{"compound": "CsSnI₂Br perovskite", "space_group": "P4/mmm, no. 123", "system": "-1% axial strain in the [100] direction", "method": "PBEsol", "uniaxial tensile stress (negative in compression) [GPa]": -0.452}